Calculated properties

Compound & Symmetry & Theory & Result \\
\hline
B20 ReSi & - & Ziman's formula (on r²SCAN's electron-phonon coupling, with PBEsol's spin-orbit correction) & temperature coefficient of the phonon-limited resistivity at 300 K (r2SCAN, with any spin-orbit correction) 0.364 % per K \\
BaZnPF & P4/nmm, No. 129 & HSE06 with spin-orbit coupling where it matters, over all directions & average electron effective mass 0.26 m_0 \\
Al2MoO6 & P42/mnm & an independent-particle absorption spectrum (r²SCAN, shifted to G0W0's gap) & calculated absorption onset relative to the band gap 0.89 eV; optical anisotropy Δn (589 nm) 0.145; n(589 nm) 2.39 \\
Bi$_2$MoO$_6$ & Pca2$_1$, No. 29 & r²SCAN+rVV10 & bulk modulus B$_0$ 59 GPa \\